Calculated properties

1. MgZn2S2Se [Imm2, no. 44]: r²SCAN heat of formation -1.14 eV/atom